Simulation summary

We ran r2SCAN+rVV10 on the reaction Hf(MeCp)2Me(OMe) → C14H19HfO* + H* (by C-H scission; Hf(MeCp)2Me(OMe) = methoxo(methyl)bis(methylcyclopentadienyl)hafnium) at a full inhibitor layer of ethanol (bound by EtOH → C2H5O* + ½ H2; 5.7 per nm²) on Ru(0001) (clean surface) (slab cell with a surface area of 1.57 nm²) (remark: an unconfirmed saddle) and found that its reacting C-H distance at the transition state is 1.65 Å, its reacting H-Ru distance at the transition state is 1.68 Å and its reacting C-Ru distance at the transition state is 2.37 Å.